First-principles data

## MnNiSn(110) (F-43m), film thickness 8.2 Å
DFT (r2SCAN) results
mean nearest-neighbour distance: 2.485 Å
film thickness (nucleus to nucleus): 6.309 Å
shortest interatomic contact: 2.455 Å

## MoIr2 (Cmcm), (001) surface, 10.9 Å film
DFT (r2SCAN) results
mean nearest-neighbour distance: 2.650 Å
film thickness (nucleus to nucleus): 8.724 Å
shortest interatomic contact: 2.616 Å

## BaFeP2Rh(100) (I-4m2), film thickness 3.8 Å
DFT (r2SCAN) results
mean nearest-neighbour distance: 2.433 Å
film thickness (nucleus to nucleus): 3.315 Å
shortest interatomic contact: 2.228 Å

## Ba2Y2Ge2O (I4/mmm), (100) surface, 9.3 Å film
DFT (r2SCAN) results
mean nearest-neighbour distance: 2.736 Å
film thickness (nucleus to nucleus): 7.935 Å
shortest interatomic contact: 2.239 Å